DFT results

Calculations on Nb4Pt5Pd [P4/mmm] with HSE yield a formation energy per atom of -0.68 eV per atom.
With GGA-PBEsol, we obtain for Fe2MnNi4 [Imm2] (remark: doubtful) a formation energy per atom of -0.02 eV per atom.
With GGA-PBEsol, we obtain for Ni7Co [R-3m] a formation energy per atom of 0.11 eV per atom.
With SCAN, we obtain for NbRuIr2 [P4/mmm] a formation energy per atom of -0.63 eV per atom.
With r²SCAN, we obtain for Zr8Co3Cu [C222] a formation energy per atom of -0.16 eV per atom.
With PET-MAD-S 1.6 (machine-learned potential), we obtain for Hf2TiBi [Cmcm] a formation energy per atom of -0.11 eV per atom.
Calculations on Sn3Se4 [C2/m] with TM (remark: doubtful: it includes the strain energy of another functional's geometry) yield a formation energy per atom of -0.41 eV per atom.
Calculations on ScMo2AlIn3 [Cmmm] (Cmmm order with 25% unlike pairs) with r2SCAN+D3(BJ) (remark: doubtful: it includes the strain energy of another functional's geometry) yield a formation energy per atom of -0.10 eV per atom.